We ran rev-vdW-DF2//r2SCAN+rVV10 on the reaction MoO2Cl2 → MoO2Cl* + Cl* at a full inhibitor layer of 3-hexyne (bound by hexyne → C6H9* + ½ H2; 2.8 per nm²), less one molecule per cell, on clean (100) surface of TiN (in-plane cell area 1.78 nm²) (remark: not checked against measurements; its electronic state is in doubt) and found that its transition-state energy (relative to the separated reactants) is -2.83 eV, its activation barrier (from the adsorbed state) is 0.71 eV, its shift of the transition-state energy by the inhibitor (inhibited less uninhibited surface, each at its best site) is 0.42 eV and its reaction energy (from the separated reactants to the adsorbed products) is -2.83 eV.
We ran transition-state theory on ωB97M-V//r2SCAN+rVV10 on the reaction Si2H6(g) → SiH3* + SiH3* (dissociative adsorption; SiH3 goes to the Si atom and SiH3 to the Ge atom) at the two atoms of one dimer (bare Si and bare Ge) on otherwise hydrogen-covered Si0.75Ge0.25(001)-(2×1) surface, epitaxially strained to the Si lattice parameter (−1.0%) (in-plane supercell area 2.36 nm²) (remark: r2SCAN+rVV10 missed its lab check on barriers; one random arrangement of the alloy) and found that its log10 of the rate of crossing the barrier in s⁻¹ (from the gas at 1 Torr, per free site, 400 °C) is -0.2, its log10 of the rate of crossing the barrier in s⁻¹ (from the gas at 1 Torr, per free site, 600 °C) is 0.3, its log10 of the rate of crossing the barrier in s⁻¹ (from the gas at 1 Torr, per free site, 800 °C) is 0.7, its log10 of the rate of crossing the barrier in s⁻¹ (from the gas at 1 Torr, per free site, 1000 °C) is 1.0, its log10 of the rate constant of crossing the barrier in s⁻¹ (from the adsorbed state, 400 °C) is 6.5 and its log10 of the rate constant of crossing the barrier in s⁻¹ (from the adsorbed state, 600 °C) is 7.9.
We ran r2SCAN+rVV10 on initially clean amorphous InGaZnO4 with 12.0 adsorbed H atoms per nm² (1.16 nm² slab cell) (remark: a rebuilt layer, which a real surface needn't reach; one patch of a glass that a learned potential made) and found that its mean Bader charge before the modification (surface O bonded to 1 H of the added atoms) is -1.27 e, its mean Bader charge after the modification (surface O bonded to 1 H of the added atoms) is -1.28 e, its mean length of the intact back bonds to Ga, Zn before the modification (surface O bonded to 1 H of the added atoms) is 1.872 Å and its mean length of the intact back bonds to Ga, Zn after the modification (surface O bonded to 1 H of the added atoms) is 1.954 Å.
We ran harmonic transition-state theory on r2SCAN+rVV10//rev-vdW-DF2 on the reaction Mo(HBr)(NH2)Br3* → Mo(NH2)Br3* + HBr* on Mo/N-terminated β-Mo2N(001) (remark: the same calculation in rev-vdW-DF2 missed its lab check on barriers; may include the slab's own magnetism) and found that its log10 of the forward rate constant in s⁻¹ (200 °C) is 11.4, its log10 of the forward rate constant in s⁻¹ (300 °C) is 11.8, its log10 of the forward rate constant in s⁻¹ (400 °C) is 12.0 and its log10 of the backward rate constant in s⁻¹ (300 °C, per site at unit coverages) is 9.7.
When a vacuum-separated ZrO2 (110) slab containing 3 cation layers and constructed from the monoclinic structure (space group P21/c) (no adsorbates) is calculated with PBEsol on r2SCAN+rVV10 geometries (remark: not checked against measurements), the surface energy (mean of both faces) is 1.7 J/m2, the energy relative to the bulk monoclinic (P21/c) phase is 1370.4 meV per cation and the magnitude of the difference between its faces' vacuum levels is 0.09 eV.
We ran PBEsol on r2SCAN geometries on one impact of a neutral 25 eV He atom on pristine W(100) (incident along the normal, on a line that passes 1.41 Å from W at the top and 1.74 Å from W at the top, slab at 0 K, at the moment of the greatest force on the projectile) (remark: not checked against measurements; one trajectory, not a mean) and found that its potential energy (relative to the slab at rest and the projectile far away) is 19.57 eV.
We ran r2SCAN ΔSCF on r2SCAN+rVV10 geometries on a surface Al atom (bonded to 5 O; 1.4 Å below the adsorbate-free surface's top heavy atom) beside intact adsorbed AlMe on α-Al2O3 (0001) (hydroxylated, bridging OH: 15.3 nm⁻²) (adsorbed at an areal density of 0.73/nm²) (remark: its lab check passed, but had no case like this; its calibration, in a metal, may not carry over; at best metastable, as a reacted form is lower; a bond of the surface opens) and found that its core-level Al 2p3/2 binding energy (from the vacuum level of the adsorbate-free surface, calibrated to one measured line) is 77.95 eV.
We ran ωB97X-D3(BJ) on gaseous MoSF3⁻ (triplet, anion of: trifluorosulfidomolybdenum) and found that its largest F-Mo-S angle is 118 degrees.
We ran ωB97M-V/SMD//B3LYP-D4 with 12 explicit outer waters on the complex formation step C2H6O2 + [In(H2O)6]³⁺ ⇌ [In(C2H6O2)(H2O)5]³⁺ + H2O in aqueous medium (ligand, in any protonation state: ethylene glycol) (remark: this method missed its lab check; the method's mean absolute error on like measurements is 1.8 log units; a species may have a lower form) and found that its log10 of the binding constant at 25 °C is -0.8 and its standard Gibbs energy of reaction at 25 °C is 4.5 kJ/mol.
When CH2C(O)CHC(O)O* dissociation to CH2C(O)CHCO* + O* at the (111) surface of copper is calculated with harmonic transition-state theory on optB88-vdW//rev-vdW-DF2 (remark: the same calculation in rev-vdW-DF2 missed its lab check on barriers), the log10 of the forward rate constant in s⁻¹ (200 °C) is 2.9, the log10 of the forward rate constant in s⁻¹ (300 °C) is 4.8, the log10 of the forward rate constant in s⁻¹ (400 °C) is 6.1 and the log10 of the backward rate constant in s⁻¹ (300 °C, per site at unit coverages) is 11.0.
We ran rev-vdW-DF2//r2SCAN+rVV10 on the reaction Hf(NEtMe)4 → C12H31HfN4* + H* (by C-H scission, on the surface's metal atoms; Hf(NEtMe)4 = tetrakis(ethylmethylamido)hafnium) on (0001) face of ruthenium with atomic oxygen adsorbed in one of every four hcp hollows (2×2 periodicity) (in-plane cell area 1.01 nm²) (remark: not checked against measurements) and found that its reaction energy (from the separated reactants to the adsorbed products, with the surface annealed) is -2.37 eV.
We ran HSE on RbAu3Ga2 (#62) (r2SCAN-optimized geometry with lattice parameters b < c < a) and found that its product ρλ of resistivity and mean free path (constant mean free path, along a) is 35.3 ×10⁻¹⁶ Ω m², its product ρλ of resistivity and mean free path (constant mean free path, along b) is 18.8 ×10⁻¹⁶ Ω m², its product ρλ of resistivity and mean free path (constant mean free path, along c) is 60.2 ×10⁻¹⁶ Ω m² and its product ρλ of resistivity and mean free path (constant mean free path, from the conductivity's mean over directions) is 30.6 ×10⁻¹⁶ Ω m².